Computed values

K2Pu(BO3)2 in R-3m
functional: r2SCAN shifted to the HSE06 gap
onset of direct absorption at 1 per μm: 3.29 eV
theoretical onset above band gap: 0.52 eV
onset of direct absorption at 10 per μm: 5.42 eV
direct absorption at 589 nm: 0.00 per μm
efficiency of an ideal solar cell 0.5 μm thick by direct absorption: 2.1 %

SiO₂ (silicon dioxide) in I4/mcm
functional: r2SCAN shifted to the HSE06 gap
onset of direct absorption at 1 per μm: 9.08 eV
theoretical onset above band gap: 1.82 eV
onset of direct absorption at 10 per μm: 9.54 eV
direct absorption at 589 nm: 0.00 per μm
efficiency of an ideal solar cell 0.5 μm thick by direct absorption: 0.0 %

C13H14N3O4P in C2
functional: r2SCAN+rVV10 shifted to the HSE06 gap
onset of direct absorption at 1 per μm: 3.33 eV
theoretical onset above band gap: 0.00 eV
onset of direct absorption at 10 per μm: 3.48 eV
direct absorption at 589 nm: 0.00 per μm
efficiency of an ideal solar cell 0.5 μm thick by direct absorption: 2.0 %

C₁₅H₁₁BrO₂S in P1̄
functional: r2SCAN+rVV10 shifted to the HSE06 gap
onset of direct absorption at 1 per μm: 3.58 eV
theoretical onset above band gap: 0.03 eV
onset of direct absorption at 10 per μm: 3.61 eV
direct absorption at 589 nm: 0.00 per μm
efficiency of an ideal solar cell 0.5 μm thick by direct absorption: 1.0 %

Cs₃Bi₂F₉ in P321
functional: r2SCAN shifted to the HSE06 gap
onset of direct absorption at 1 per μm: 5.95 eV
theoretical onset above band gap: 0.11 eV
onset of direct absorption at 10 per μm: 6.01 eV
direct absorption at 589 nm: 0.00 per μm
efficiency of an ideal solar cell 0.5 μm thick by direct absorption: 0.0 %

Rb₅Zr₄F₂₁ in P2₁
functional: r2SCAN shifted to the HSE06 gap
onset of direct absorption at 1 per μm: 8.65 eV
theoretical onset above band gap: 0.42 eV
onset of direct absorption at 10 per μm: 9.11 eV
direct absorption at 589 nm: 0.00 per μm
efficiency of an ideal solar cell 0.5 μm thick by direct absorption: 0.0 %

RbSnPO₄ in P2₁/m
functional: r2SCAN shifted to the HSE06 gap
onset of direct absorption at 1 per μm: 4.76 eV
theoretical onset above band gap: 0.29 eV
onset of direct absorption at 10 per μm: 4.77 eV
direct absorption at 589 nm: 0.00 per μm
efficiency of an ideal solar cell 0.5 μm thick by direct absorption: 0.0 %

MnFe3Sb2(PO4)6 in P1
functional: r2SCAN+U shifted to the HSE06 gap
onset of direct absorption at 1 per μm: 3.51 eV
theoretical onset above band gap: 0.09 eV
onset of direct absorption at 10 per μm: 4.33 eV
direct absorption at 589 nm: 0.00 per μm
efficiency of an ideal solar cell 0.5 μm thick by direct absorption: 1.0 %

C3H7NO2S in P21/c
functional: r2SCAN+rVV10 shifted to the HSE06 gap
onset of direct absorption at 1 per μm: 5.67 eV
theoretical onset above band gap: 0.15 eV
onset of direct absorption at 10 per μm: 6.29 eV
direct absorption at 589 nm: 0.00 per μm
efficiency of an ideal solar cell 0.5 μm thick by direct absorption: 0.0 %

C₄H₈Cl₃GaO in P2₁/m
functional: r2SCAN+rVV10 shifted to the HSE06 gap
onset of direct absorption at 1 per μm: 6.72 eV
theoretical onset above band gap: 0.16 eV
onset of direct absorption at 10 per μm: 7.01 eV
direct absorption at 589 nm: 0.00 per μm
efficiency of an ideal solar cell 0.5 μm thick by direct absorption: 0.0 %

GaPO4 in P21
functional: r2SCAN shifted to the HSE06 gap
onset of direct absorption at 1 per μm: 7.60 eV
theoretical onset above band gap: 0.94 eV
onset of direct absorption at 10 per μm: 8.17 eV
direct absorption at 589 nm: 0.00 per μm
efficiency of an ideal solar cell 0.5 μm thick by direct absorption: 0.0 %

Th(CO₃)₂ in C2/c
functional: r2SCAN shifted to the HSE06 gap
onset of direct absorption at 1 per μm: 6.66 eV
theoretical onset above band gap: 0.16 eV
onset of direct absorption at 10 per μm: 6.90 eV
direct absorption at 589 nm: 0.00 per μm
efficiency of an ideal solar cell 0.5 μm thick by direct absorption: 0.0 %

KAsP₂O₈ in P3̄
functional: r2SCAN shifted to the HSE06 gap
onset of direct absorption at 1 per μm: 5.79 eV
theoretical onset above band gap: 0.30 eV
onset of direct absorption at 10 per μm: 5.93 eV
direct absorption at 589 nm: 0.00 per μm
efficiency of an ideal solar cell 0.5 μm thick by direct absorption: 0.0 %

C₁₅H₁₄CoN₂O₄ in P1̄
functional: r2SCAN+rVV10 shifted to the HSE06 gap
onset of direct absorption at 1 per μm: 3.07 eV
theoretical onset above band gap: 0.01 eV
onset of direct absorption at 10 per μm: 3.19 eV
direct absorption at 589 nm: 0.00 per μm
efficiency of an ideal solar cell 0.5 μm thick by direct absorption: 3.3 %

La₃ScO₆ in Cmc2₁
functional: r2SCAN shifted to the HSE06 gap
onset of direct absorption at 1 per μm: 5.74 eV
theoretical onset above band gap: 0.31 eV
onset of direct absorption at 10 per μm: 6.03 eV
direct absorption at 589 nm: 0.00 per μm
efficiency of an ideal solar cell 0.5 μm thick by direct absorption: 0.0 %

orthorhombic rhodium hexafluoride
functional: r2SCAN+rVV10 shifted to the HSE06 gap
onset of direct absorption at 1 per μm: 2.83 eV
theoretical onset above band gap: 0.03 eV
onset of direct absorption at 10 per μm: 2.91 eV
direct absorption at 589 nm: 0.00 per μm
efficiency of an ideal solar cell 0.5 μm thick by direct absorption: 6.4 %